{"formula": "Ti-Co compound Ti4Co", "sg": "I4/m", "xc": "LDA", "computed bandgap energy [eV]": 0.00}
{"formula": "anti-ThCr2Si2-type BiGd2O2", "xc": "r2SCAN", "formation energy per atom [eV per atom]": -2.86}